Calculated properties

crystal & symmetry & system & functional & electron affinity [eV] \\
\hline
SnGe$_{2}$ (110) surface & No. 63 & 8.2 Å thick hydrogen-passivated film & r²SCAN+SOC & 3.51 \\